CsCl-type RhAl(110) / 8 N atoms nm⁻² / CsCl-type RhAl(110), lower layer first, close-packed rows parallel by r²SCAN + Landauer transport (remark: this method missed its lab check on sharp joins of pure metals; an idealized interface) -> specific resistance 3.40 fΩ m², average electron reflection coefficient 58.4 %, ballistic Landauer conductance per unit area 0.1720 ×10¹⁵ S/m²
hcp Ru(0001) / D513 Ni2Al3(11-20) junction, layers listed bottom to top, 11:2 commensurate supercell, up to 2.3% strain, close-packed directions misaligned by 2° between successive crystals by r²SCAN + Landauer transport (remark: this method missed its lab check on sharp joins of pure metals; an idealized interface) -> specific resistance 2.49 fΩ m², mean electron reflectance for upward incidence from the lower Ru 84.1 %, mean R for electrons entering the interface from the upper Ni$_{2}$Al$_{3}$ 51.1 %, ballistic Landauer conductance per unit area 0.2716 ×10¹⁵ S/m²
the Σ37 (610)[001] symmetric tilt grain boundary in CsCl-type IrAl by PBEsol + Landauer transport (remark: the same calculation in r2SCAN missed its lab check on pure metals' clean boundaries) -> specific resistance 4.49 fΩ m², average electron reflection coefficient 60.4 %, ballistic Landauer conductance per unit area 0.1346 ×10¹⁵ S/m²
Σ13 (510)[001] symmetric tilt grain boundary in C11b WSi2 by r²SCAN + Landauer transport (remark: this method missed its lab check on pure metals' clean boundaries; sensitive to the cell, as the crystal has few channels; may not be converged) -> specific resistance 7.58 fΩ m², average electron reflection coefficient 49.6 %, ballistic Landauer conductance per unit area 0.06537 ×10¹⁵ S/m²
asymmetric 27.8° grain boundary (2 -8 7)/(-10 4 1) (Σ13) in fcc Ir by PBEsol + spin-orbit coupling + Landauer transport (remark: the same calculation in r2SCAN missed its lab check) -> specific resistance 0.570 fΩ m², mean reflection coefficient for electrons arriving from the (2 $\bar{8}$ 7) grain 52.0 %, mean reflection coefficient for electrons arriving from the ($\bar{1}$0 4 1) grain 52.8 %, ballistic Landauer conductance per unit area 0.9196 ×10¹⁵ S/m²
bcc Mo(110) / 7.2 C atoms per nm² / hcp Ru(0001) junction, layers listed bottom to top, 14:15 commensurate supercell, up to 1.4% strain, close-packed directions misaligned by 11° between successive crystals by PBEsol + Landauer transport (remark: the same calculation in r2SCAN missed its lab check on sharp joins of pure metals; an idealized interface; a lower structure may exist) -> specific resistance 1.15 fΩ m², mean electron reflectance for upward incidence from the lower Mo 55.9 %, mean electron reflection probability for incidence from the upper Ru 67.5 %, ballistic Landauer conductance per unit area 0.5378 ×10¹⁵ S/m²
bcc W(110) / Si-terminated fluorite NiSi2(111) junction, layers listed bottom to top, 15:8 commensurate supercell, up to 2% strain, close-packed directions misaligned by 5° between successive crystals by LAK + Landauer transport (remark: the same calculation in r2SCAN missed its lab check on sharp joins of pure metals; an idealized interface) -> specific resistance 3.39 fΩ m², mean electron reflectance for upward incidence from the lower W 73.1 %, mean R for electrons entering the interface from the upper NiSi$_{2}$ 61.6 %, ballistic Landauer conductance per unit area 0.1988 ×10¹⁵ S/m²
Σ19 (532)[-111] symmetric tilt grain boundary in fcc Au by r²SCAN + Landauer transport (remark: this method missed its lab check) -> specific resistance 0.245 fΩ m², average electron reflection coefficient 17.6 %, ballistic Landauer conductance per unit area 0.7185 ×10¹⁵ S/m²
hcp Ru(0001) / 2 atomic planes of hcp Ti(0001) / hcp Ru(0001) junction, layers named in order from the bottom, domain matching 16:13:16 in surface cells, strain within 1.5%, close-packed rows offset in azimuth by 14° then 14° relative to the preceding layer by PBEsol + Landauer transport (remark: the same calculation in r2SCAN missed its lab check on sharp joins of pure metals; an idealized interface; a layer is distorted or partly rebuilt) -> specific resistance 1.01 fΩ m², average electron reflection coefficient 62.8 %, ballistic Landauer conductance per unit area 0.6234 ×10¹⁵ S/m²
~[0.65 -0.65 0.5] fault (initially a 1/2[1 $\bar{1}$ 1](1 1 0) APB) in OsAl (CsCl structure) by PBEsol + Landauer transport (remark: the same calculation in r2SCAN missed its lab check on pure metals' clean boundaries; it slid to another displacement vector as it relaxed) -> specific resistance 1.37 fΩ m², average electron reflection coefficient 65.3 %, ballistic Landauer conductance per unit area 0.4762 ×10¹⁵ S/m²
Σ25 (534)[11-2] symmetric tilt grain boundary in fcc Al by LAK + Landauer transport (remark: the same calculation in r2SCAN missed its lab check) -> specific resistance 0.389 fΩ m², average electron reflection coefficient 34.7 %, ballistic Landauer conductance per unit area 0.8919 ×10¹⁵ S/m²
asymmetric [111] tilt grain boundary in fcc Cu with misorientation angle 33.3° and boundary planes ($\bar{1}$ 7 $\bar{6}$)/($\bar{2}$ 3 $\bar{1}$) by LAK + Landauer transport (remark: the same calculation in r2SCAN missed its lab check) -> specific resistance 0.265 fΩ m², mean reflection coefficient for electrons arriving from the ($\bar{1}$ 7 $\bar{6}$) grain 24.1 %, mean reflection coefficient for electrons arriving from the ($\bar{2}$ 3 $\bar{1}$) grain 22.8 %, ballistic Landauer conductance per unit area 0.8844 ×10¹⁵ S/m²